Simulation summary

Ta (Im-3m, no. 229), unsupported (110) film with a thickness of 0.7 nm, made, 3 layers of atoms, upper face decorated with ordered nitrogen adatoms (6.5 nm⁻²), J ∥ [001], T = 300 K; PBEsol on rescaled r2SCAN geometries (remark: not checked against measurements); Sharvin conductance per unit width with E<sub>F</sub> shifted by -0.2 eV 10.8 G₀/nm; Sharvin conductance per unit width with E<sub>F</sub> shifted by -0.1 eV 10.2 G₀/nm; Sharvin conductance per unit width with E<sub>F</sub> shifted by +0.1 eV 9.87 G₀/nm; Sharvin conductance per unit width with E<sub>F</sub> shifted by +0.2 eV 10.6 G₀/nm
Ir (Fm-3m, no. 225), unsupported (111) film with a thickness of 0.67 nm, made, 3 monolayers, 300 K, transport along [1-21]; PBEsol on rescaled r2SCAN geometries (remark: not checked against measurements); ballistic Landauer conductance per width 17.8 G₀/nm; ballistic conductance per unit area 2.08 ×10¹⁵ S/m²; bulk-normalized ballistic conductance per area 1.03; fraction of bulk conductivity at the same constant scattering time 0.806
Cu (Fm-3m, no. 225), unsupported (110) film with a thickness of 0.76 nm, made, 6 layers of atoms, upper face decorated with ordered fluorine adatoms (5.5 nm⁻²), J ∥ [001], T = 300 K; DFT-r2SCAN (remark: not checked against measurements); ballistic Landauer conductance per width 8.29 G₀/nm; ballistic conductance per unit area 0.846 ×10¹⁵ S/m²; bulk-normalized ballistic conductance per area 0.765; fraction of bulk conductivity at the same constant scattering time 0.555; G<sub>bal</sub>/G<sub>bal</sub>,clean along the same crystal direction 0.806
Mo (Im-3m), free-standing 1.82 nm thick (111) film, 20 atomic layers, 300 K, current along [1-21]; RPBE on rescaled r2SCAN geometries (remark: not checked against measurements); Sharvin conductance per unit width with E<sub>F</sub> shifted by -0.2 eV 12.6 G₀/nm; Sharvin conductance per unit width with E<sub>F</sub> shifted by -0.1 eV 9.85 G₀/nm; Sharvin conductance per unit width with E<sub>F</sub> shifted by +0.1 eV 10.0 G₀/nm; Sharvin conductance per unit width with E<sub>F</sub> shifted by +0.2 eV 11.8 G₀/nm
WC (P-6m2, no. 187), unsupported (0001) film with a thickness of 4.12 nm, made, conduction along [11-20] at 300 K, 29 layers of atoms, each face ending in tungsten; PBEsol on rescaled r2SCAN geometries (remark: not checked against measurements); ballistic Landauer conductance per width 17.8 G₀/nm; ballistic conductance per unit area 0.336 ×10¹⁵ S/m²; bulk-normalized ballistic conductance per area 1.11; fraction of bulk conductivity at the same constant scattering time 1.09
MoP (P-6m2), free-standing 1.12 nm thick (10-10) film, 8 atomic layers, unlike faces with the top one P-terminated, with 9.7 Cl atoms/nm² adsorbed in an ordered layer on the top face, 300 K, current along [0001]; PBEsol on rescaled r2SCAN geometries (remark: not checked against measurements; the adsorbed atoms are so close that they probably repel and overlap); Sharvin conductance per unit width with E<sub>F</sub> shifted by -0.2 eV 10.1 G₀/nm; Sharvin conductance per unit width with E<sub>F</sub> shifted by -0.1 eV 7.74 G₀/nm; Sharvin conductance per unit width with E<sub>F</sub> shifted by +0.1 eV 7.48 G₀/nm; Sharvin conductance per unit width with E<sub>F</sub> shifted by +0.2 eV 8.14 G₀/nm
Rh (Fm-3m, no. 225), unsupported (111) film with a thickness of 0.66 nm, made, 3 layers of atoms, upper face decorated with ordered oxygen adatoms (8 nm⁻²), J ∥ [10-1], T = 300 K; DFT-r2SCAN (remark: not checked against measurements; magnetic here, unlike the bulk, perhaps spuriously; functionals differ widely on its moments); ballistic Landauer conductance per width 11.4 G₀/nm; ballistic conductance per unit area 1.34 ×10¹⁵ S/m²; bulk-normalized ballistic conductance per area 0.579; fraction of bulk conductivity at the same constant scattering time 0.356; relative contribution of the majority spin channel to the total ballistic conductance 46 %; G<sub>bal</sub>/G<sub>bal</sub>,clean along the same crystal direction 0.644
TiSi<sub>2</sub> (Fddd, no. 70), unsupported (001) film with a thickness of 1.07 nm, made, a < b < c setting, 5 atomic layers thick, ordered O adlayer on the top surface at 5.1 atoms/nm², T = 300 K, transport along [1-10]; DFT-r2SCAN (remark: not checked against measurements); ballistic Landauer conductance per width 5.32 G₀/nm; ballistic conductance per unit area 0.387 ×10¹⁵ S/m²; bulk-normalized ballistic conductance per area 0.622; fraction of bulk conductivity at the same constant scattering time 0.337
NiAl (Pm-3m, no. 221), unsupported (110) film with a thickness of 3.04 nm, made, 15 layers of atoms, upper face decorated with ordered hydrogen adatoms (8.6 nm⁻²), J ∥ [001], T = 300 K; RPBE on rescaled r2SCAN geometries (remark: not checked against measurements); ballistic Landauer conductance per width 32.6 G₀/nm; ballistic conductance per unit area 0.816 ×10¹⁵ S/m²; bulk-normalized ballistic conductance per area 0.845; fraction of bulk conductivity at the same constant scattering time 0.693; G<sub>bal</sub>/G<sub>bal</sub>,clean along the same crystal direction 0.881
NbAs (I4<sub>1</sub>md, no. 109), unsupported (001) film with a thickness of 1.77 nm, made, asymmetric slab of 12 atomic layers, ordered F adlayer (8.3 atoms/nm²) on the Nb-terminated top surface, 300 K, transport along the lower-conductivity in-plane <100> direction; PBEsol on rescaled r2SCAN geometries (remark: not checked against measurements); Sharvin conductance per unit width with E<sub>F</sub> shifted by -0.2 eV 6.87 G₀/nm; Sharvin conductance per unit width with E<sub>F</sub> shifted by -0.1 eV 6.00 G₀/nm; Sharvin conductance per unit width with E<sub>F</sub> shifted by +0.1 eV 4.08 G₀/nm; Sharvin conductance per unit width with E<sub>F</sub> shifted by +0.2 eV 3.63 G₀/nm
Ru (P63/mmc), free-standing 0.41 nm thick (11-20) film, 3 atomic layers, 300 K, current along [0001]; RPBE on rescaled r2SCAN geometries (remark: not checked against measurements; functionals differ widely on its moments); Sharvin conductance per unit width with E<sub>F</sub> shifted by -0.2 eV 6.24 G₀/nm; Sharvin conductance per unit width with E<sub>F</sub> shifted by -0.1 eV 6.55 G₀/nm; Sharvin conductance per unit width with E<sub>F</sub> shifted by +0.1 eV 7.29 G₀/nm; Sharvin conductance per unit width with E<sub>F</sub> shifted by +0.2 eV 8.85 G₀/nm
CoSi2 (Fm-3m), free-standing 1.23 nm thick (111) film, 12 atomic layers, both faces Si-terminated and cut 0.77 Å above the next Co layer, 300 K, current along [1-21]; PBEsol on rescaled r2SCAN geometries (remark: not checked against measurements); ballistic Landauer conductance per width 13.5 G₀/nm; ballistic conductance per unit area 0.854 ×10¹⁵ S/m²; bulk-normalized ballistic conductance per area 1.04; fraction of bulk conductivity at the same constant scattering time 0.824